Simulation summary

V_O+SH near the interface of amorphous SiO2 on amorphous InGaZnO4, at a depth of 1.3 Å in amorphous InGaZnO4 from interface 1; r2SCAN (remark: one site in one model; the passivant doesn't stay bonded at the defect; this method missed its lab check); O-H bond length (charge state +5) 1.008 Å; harmonic O-H stretch wavenumber (charge state +5) 2874 cm-1; anharmonic O-H stretch wavenumber (charge state +5) 2384 cm-1; harmonic O-D stretch wavenumber (charge state +5) 2093 cm-1; anharmonic O-D stretch wavenumber (charge state +5) 1844 cm-1
carbon substituting for oxygen together with added hydrogen near the amorphous Al2O3/amorphous InGaZn4O7 interface, at a depth of 0.3 Å in amorphous Al2O3 from interface 1; r2SCAN (remark: one site in one model; the passivant doesn't stay bonded at the defect; this method missed its lab check); O-H bond length (charge state +7) 0.965 Å; harmonic O-H stretch wavenumber (charge state +7) 3764 cm-1; anharmonic O-H stretch wavenumber (charge state +7) 3587 cm-1; harmonic O-D stretch wavenumber (charge state +7) 2740 cm-1; anharmonic O-D stretch wavenumber (charge state +7) 2646 cm-1